r²SCAN predicts that intermetallic YScPt₄Al₂ (space group P6̄m2) has a colour CIELAB (L*) of 74, a colour CIELAB (a*) of 6, a colour CIELAB (b*) of 4 and a colour CIELAB (C*) of 7.